Simulation summary

GGA-PBEsol predicts that lithium metagermanate (Li2GeO3) [Cmc21, #36] has an ε_s of 6.8. As measured, it has a static permittivity of 9.5 (single crystal, SAW substrate).
GGA-PBEsol predicts that indium beta-alumina (InAl11O17) ((10-10) biaxial strain, ε = +1%) has an ε_s of 16.0.
r²SCAN predicts that KLiPb2S3 [Cm, #8] has an ε_s of 22.5.
GGA-PBEsol gives TiSiC2 [P63mc, #186] (+1.2% shear deformation between [0001] and [11-20]) (remark: doubtful) an ε_s of 24.4.
GGA-PBEsol gives zinc metasilicate (ZnSiO3) [Cmcm, #63] an ε_s of 20.6.
GGA-PBEsol gives InAl3P4 [Amm2, #38] (biaxially strained by +2% in the (100) plane, cell otherwise fixed) an ε_s of 11.6.
GAM gives Bi2CN2O2 [P63/mmc, #194] an ε_s of 42.0.
GGA-PBEsol predicts that Ca4SnSiO8 [Cmmm, #65] has an ε_s of 31.0.